Calculated properties

Pb2TiSnO6 [Pmm2] | GGA-PBEsol | longest Pb–X distance (X = first-shell neighbor) 2.874 angstrom
Pb5C3Ge2 [P3m1], at 0.5 GPa | r²SCAN (remark: doubtful) | longest Pb–X distance (X = first-shell neighbor) 3.725 angstrom